Simulation summary

- amorphous Si3N4 with areal densities of 4.3 × 10¹⁴ NH2/cm² and 4.3 × 10¹⁴ NH/cm², surface Si atom (bonded to 3 N, and to O of the adsorbate; 2.3 Å below the adsorbate-free surface's top heavy atom) beside reacted RuCpEt(CO)2 (inserted into a surface Si-N bond), areal coverage of 0.86 per square nanometer: r2SCAN+rVV10 (remark: one small patch, and a learned potential made the glass; the surface is metastable, as it has a lower form; other products may be lower) shortest Si–N bond length 1.68 Å, maximum Si–N bond length 1.71 Å, silicon–oxygen bond distance to the adsorbate 1.69 Å